r²SCAN+rVV10 predicts that SnW3 (Pm-3n, #223) has an electronic density of states near the Fermi level (within about 0.2 eV) of 0.483 states/eV per atom.
DFT (PBEsol) gives La5P4Sb (C2/m, #12) (+1% biaxial strain in the (001) plane) (remark: doubtful: the average over energy may be far from the value at the Fermi level itself, and can even change the other way) an electronic density of states near the Fermi level (within about 0.2 eV) of 0.163 states/eV per atom.
WC gives Ru3Mo3Ni2 (P4mm) an electronic density of states near the Fermi level (within about 0.2 eV) of 0.768 states/eV per atom.
v2-sregTM predicts that β-MnNi (+2% uniaxial strain along [001]) has an electronic density of states near the Fermi level (within about 0.2 eV) of 0.700 states/eV per atom, an average Fermi velocity of 3.315 10⁵ m/s, a degree of spin polarisation around E_F of -60.35 % and a largest local magnetic moment (spin contribution) of 3.539 Bohr magnetons.
r2SCAN meta-GGA predicts that WTa2B6 (R-3m, #166) (+1% uniaxial strain along [11-20]) has an electronic density of states near the Fermi level (within about 0.2 eV) of 0.353 states/eV per atom, an energy difference ΔE with respect to the unstrained lattice of 1.371 meV atom⁻¹ and a uniaxial normal stress (compression negative) of 4.894 GPa.
r²SCAN+SOC predicts that Ru3WCu2Ti2 (P4mm, #99) (on the lattice of Ta2Ti2WRu3) has an electronic density of states near the Fermi level (within about 0.2 eV) of 0.660 states/eV per atom.
HSE06 hybrid DFT predicts that CoCdOS (P4/nmm, #129) has an electronic density of states near the Fermi level (within about 0.2 eV) of 0.107 states/eV per atom, a degree of spin polarisation around E_F of 39.38 % and a largest local magnetic moment (spin contribution) of 2.601 Bohr magnetons.
DFT (PBEsol) predicts that Cu6Co (R-3, #148) has an electronic density of states near the Fermi level (within about 0.2 eV) of 0.728 states/eV per atom, a degree of spin polarisation around E_F of -53.57 %, a G_Hill of 65.35 GPa, a modulus of elasticity (Hill average) of 174.2 GPa, a C11 of 286.9 GPa and a C12 of 128.8 GPa.
DFT (PBEsol) gives Ru2MoTi (P4/mmm, #123) (+0.8% biaxial strain in the (100) plane) (remark: doubtful: the average over energy may be far from the value at the Fermi level itself, and can even change the other way) an electronic density of states near the Fermi level (within about 0.2 eV) of 0.757 states/eV per atom.
rMS-RPBEl gives Sn2S3Te (P3m1, #156) (+3% uniaxial strain along [1-100], other dimensions held) an electronic density of states near the Fermi level (within about 0.2 eV) of 0.235 states/eV per atom.
DFT (PBEsol) predicts that MnCu2F6 (C2/m, #12) has an electronic density of states near the Fermi level (within about 0.2 eV) of 0.412 states/eV per atom, a degree of spin polarisation around E_F of 100 % and a largest local magnetic moment (spin contribution) of 3.380 Bohr magnetons.
HSE03 predicts that Al5Co4Mo (P4/mmm, #123) (+2.4% biaxial strain in the (001) plane) has an electronic density of states near the Fermi level (within about 0.2 eV) of 0.384 states/eV per atom and a mean in-plane normal stress in the tension-positive convention of 8.845 GPa.
OFR2 predicts that PbV3C (Cmcm, #63) has an electronic density of states near the Fermi level (within about 0.2 eV) of 0.646 states/eV per atom.
r2SCAN meta-GGA gives In2V3 (R-3m, #166) (at 2 GPa) an electronic density of states near the Fermi level (within about 0.2 eV) of 0.758 states/eV per atom.
SCAN+rVV10 predicts that CoPd2Ti (P4/mmm, #123) (on the lattice of HfPd2Co) (remark: doubtful) has an electronic density of states near the Fermi level (within about 0.2 eV) of 0.470 states/eV per atom, an average Fermi velocity of 2.548 10⁵ m/s, a degree of spin polarisation around E_F of -85.67 % and a largest local magnetic moment (spin contribution) of 1.656 Bohr magnetons.
HSE06 hybrid DFT gives CoFe2YC (P4/mmm, #123) an electronic density of states near the Fermi level (within about 0.2 eV) of 0.322 states/eV per atom, a degree of spin polarisation around E_F of -78.97 % and a largest local magnetic moment (spin contribution) of 2.761 Bohr magnetons.